{"formula": "ZnIn2SnF6", "sg": "R-3, no. 148", "xc": "r2SCAN", "second-order elastic constant C11 [GPa]": 65.0, "second-order elastic constant C12 [GPa]": 41.4, "second-order elastic constant C13 [GPa]": 29.2, "second-order elastic constant C33 [GPa]": 101, "second-order elastic constant C44 [GPa]": 16.9, "second-order elastic constant C14 [GPa]": 5.4}
{"formula": "YCmV2O8", "sg": "I-4m2, no. 119", "xc": "r2SCAN", "effective density of states at the valence band edge at 300 K [per cm³]": 1.4e+21, "splitting between the top valence band and the next same-spin band [eV]": 0.00, "energy distance to the opposite-spin VBM [eV]": 0.87}